Computed values

With revPBE, we obtain for rhombohedral LaCuNCl in No. 160 (remark: doubtful) an electron effective mass m* of 0.61 m0. With PET-OMat-S (machine-learned potential), we obtain for tetragonal silver mercury oxide (AgHgO) in No. 123 (at 2.5 GPa) a cell volume per atom of 18.0 A^3/atom. With GW (G₀W₀@LDA), we obtain for zinc-blende silicon carbide (-2% biaxial strain in the (001) plane) a computed minimum direct energy gap of 5.698 eV. In experiments on unstrained SiC (cubic, F-43m), the smallest direct gap is 6.0 eV (300 K). With r2SCAN, we obtain for CaFe2O4-type CaCo2O4 (+1% uniaxial strain along [100]) a cell volume per atom of 9.4 A^3/atom.